PBEsol run on Fe6C3N2 in R-3m finished: density of states within about 0.4 eV of the Fermi level = 0.802 states/eV per atom